DFT results

- MgCu2-type YFe2: r2SCAN nearest neighbours (Fe–Fe) 2.60 Å, nearest neighbours (Y–Fe) 3.05 Å